Calculated properties

According to r²SCAN, the neutral Va_Rh defect in Rh₂Pd₇ (P-31m) (27-atom host supercell, Pd-rich regime) has a formation energy E_f of 1.56 eV.